Computed values

We ran DD-PBE0 on HSE06 geometries on the point defect Pt_Ga in monoclinic Ga1 In1 O4 Zn1 (space group No. 10) (row-ordered Ga/Zn, charge state 0, S = 1/2, approximate Cs symmetry) and found that its net spin on all the Ga atoms is 0.00 electrons, its net spin on all the In atoms is 0.00 electrons, its net spin on all the O atoms is 0.36 electrons, its net spin on all the Pt atoms is 0.61 electrons and its net spin on all the Zn atoms is 0.03 electrons.
When the (O_N + V_Ga) complex in wurtzite GaN (space group No. 186) (net charge 0, S = 1 spin state, roughly Cs-symmetric) is calculated with r2SCAN on HSE06 geometries (remark: the ground state is unsure), the net spin on all the Ga atoms is -0.03 electrons, the net spin on all the N atoms is 2.03 electrons and the net spin on all the O atoms is 0.00 electrons.